{"formula": "BeIn6Te4", "sg": "P63mc", "xc": "r²SCAN", "V/N [Å³ per atom]": 33.7}
{"formula": "Al3 Bi1 In2 Sb4", "sg": "R3m, no. 160", "case": "(202̄5) face", "xc": "r2SCAN+rVV10", "surface energy [J/m²]": 0.70}
{"formula": "O1 Si1 Tm1", "sg": "R3̄m, no. 166", "xc": "r²SCAN", "remark": "4f levels left out", "computed minimum direct band gap [eV]": 1.27}
{"formula": "As1 Cs3 Te3", "sg": "C2/c, no. 15", "case": "temperature: 300", "xc": "r2SCAN+rVV10", "highest principal lattice thermal conductivity (LTC) at 300 K from an r2SCAN phonon BTE calculation [W/m-K]": 0.30, "lattice contribution to the thermal conductivity at 300 K (directional average, single isotope per element, r2SCAN + BTE) [W/m-K]": 0.26, "4ph scattering rate Γ_4ph normalised by the total rate for heat-carrying modes at 300 K (BTE with r2SCAN force constants) [%]": 13.0, "MFP below which phonons contribute 50% of κ_lat at 300 K (r²SCAN, BTE) [nm]": 8.9, "a-axis lattice thermal conductivity at 300 K (r2SCAN, phonon BTE) [W/m-K]": 0.26, "lattice thermal conductivity along the b axis at 300 K (BTE, r2SCAN) [W/m-K]": 0.23}
{"formula": "Au4 Hf1 Zr1", "sg": "P4/mmm, no. 123", "case": "(211) face", "xc": "r²SCAN", "work function φ [eV]": 4.54}
{"formula": "Ag1 Cd2 Te4 Tl1", "sg": "Pmn2₁, no. 31", "case": "temperature: 300, bands: hse06, carriers: electrons, doping: 19", "xc": "r2SCAN's bands fitted to HSE06's (with spin-orbit coupling)", "E_g of the adopted band structure in HSE06 with spin-orbit interaction [eV]": 0.50}
{"formula": "In1 Si1 Te3", "sg": "R3̄, no. 148", "xc": "HSE06+D3", "computed minimum direct band gap [eV]": 1.28, "crystal density [g/cm3]": 6.03, "ΔE vs. competing phases [meV per atom]": -60}
{"formula": "Bi1 In1 O3", "sg": "R3c, no. 161", "case": "(011̄2) face", "xc": "r²SCAN", "surface energy [J/m²]": 0.75}